DFT results

a-HfO2 (6.7 OH/nm²), reaction [C5H7O2]* + HfCl4 → Cl* + [C5H7O2]HfCl3* at a full inhibitor layer of acetylacetone (enol) (bound by Hacac + OH* → C5H7O2* + H2O; 3.3 per nm²), 1.19 nm² cell, gas at 10 Pa | transition-state theory on HSE06-D3(BJ)//r²SCAN+rVV10 (remark: not checked against measurements; from a constrained structure, not a true saddle; in the adsorbed product the ligand only bridges to the surface; one patch of a glass that a learned potential made; the product can fall back, so it assumes a further step that takes 1 s; the top may be a constrained point on the way into the layer; with estimated vibrations) | common logarithm of the net per-site reaction rate in s⁻¹ at 350 °C, competition from other reactions ignored 2.2
a-SiO2 (4.1 OH/nm²), reaction O-[C10H23Si]* + HfCp(NMe2)3 → O-Hf(C5H5)(NMe2)2* + [C10H23Si]NMe2 (HfCp(NMe2)3 = (cyclopentadienyl)tris(dimethylamido)hafnium) at a full inhibitor layer of (dimethylamino)dimethyl(octyl)silane (bound by SiMe2(nOct)(NMe2) + H* → SiC10H23* + C2H7N; 2.8 per nm²), 1.45 nm² cell | HSE06-D3(BJ)//r²SCAN+rVV10 (remark: not checked against measurements; a spectator ligand has slipped on or left its metal; one patch of a glass that a learned potential made; the slab has a lower form) | reaction energy from the separated reactants to the adsorbed products 2.33 eV
bare W(110), tetrakis(dimethylamido)hafnium adsorbed on a full inhibitor layer of pentanenitrile (bound by BuCN → C5H8N* + ½ H2; 2.7 per nm²), 1.48 nm² cell, gas at 10 Pa | transition-state theory on rev-vdW-DF2//r²SCAN+rVV10 (remark: not checked against measurements; with estimated vibrations) | log10 θ_eq of the intact molecule at 250 °C, neglecting reactions -8.7
TiN(111) capped by 1 ML O in the next-layer N positions, with one in three O bearing H, reaction O-H* + Ru(EtCp)2 → O-Ru(EtCp)* + EtCpH (Ru(EtCp)2 = bis(ethylcyclopentadienyl)ruthenium) at a full inhibitor layer of 3-hexyne (bound by hexyne + H* → C6H11*; 3.1 per nm²), 1.62 nm² cell | r²SCAN+rVV10 (remark: not checked against measurements; from a constrained structure, not a true saddle) | saddle-point energy relative to the isolated reactants 4.56 eV | energy barrier with respect to the adsorbed state 5.20 eV | ΔE_TS, inhibited minus uninhibited surface, each at its best site 3.63 eV